First-principles data

Sr2RhO3(001) slab (space group Immm), terminated by O over Sr, from the bulk band edges; r²SCAN; ionization potential 2.39 eV
Ti3W(PO4)6 (space group R3), fluorine at the oxygen position (F_O), Wyckoff position 9b at (0.02, 0.82, 0.05), most favourable chemical potential limit for the defect; r2SCAN with HSE06 band edges (remark: further charges may be stable); formation energy with Fermi level in mid gap -0.10 eV
Sr2P2S6 (space group P21/c), interstitial H; r2SCAN with HSE06 band edges; transition level above valence band (+1/-1) 2.34 eV; transition level below conduction band (+1/-1) 1.93 eV
MgAl2SiN4 (space group I-42m), nitrogen-site vacancy (V_N), at the defect's most favorable μ limit; r2SCAN with HSE06 band edges; formation energy with Fermi level in mid gap 1.69 eV
CePuCl5 (space group P21/m); r2SCAN+rVV10; magnetisation 0.43 T
Cu2InAlTe4 (space group I-42m), copper-on-indium antisite (Cu_In); r2SCAN+rVV10 with HSE06 band edges (remark: further charges may be stable); unpaired electrons (charge 0) 2; unpaired electrons (charge -2) 0.00
Bi2P4O13(001) slab (space group C2/c), terminated by BiO over 2 O, from the bulk band edges; r²SCAN; ionization potential 7.00 eV
L12 Ni3Pt(111) slab, terminated by Ni3Pt over Ni3Pt; r²SCAN; moment within spheres of topmost atoms (Pt) 0.32 μB; moment within spheres of topmost atoms (Ni) 0.97 μB
stannite Cu2HgGeS4 (space group I-42m), copper hopping between interstitial positions, ion charge: 1, path: the easiest that leads in all three directions; r2SCAN on a learned potential's paths; migration barrier in all three directions 0.47 eV
ScCrN2(10-11) slab (space group R-3m), terminated by half a plane of Cr over N; r²SCAN; moment within spheres of topmost atoms (Cr) 1.82 μB
Zn3P2S8 (space group P-4n2), fluorine at the sulfur position (F_S), 8i site at (0.03, 0.24, 0.37); HSE06; transition level above valence band (+1/-1) 2.00 eV; transition level below conduction band (+1/-1) 1.46 eV
CdSO4·H2O (space group P21/c), chlorine at the oxygen position (Cl_O), Wyckoff position 4e (0.28, 0.1, 0.23), at the chemical potential limit most favorable to the defect; r2SCAN with HSE06 band edges; formation energy with Fermi level in mid gap 1.50 eV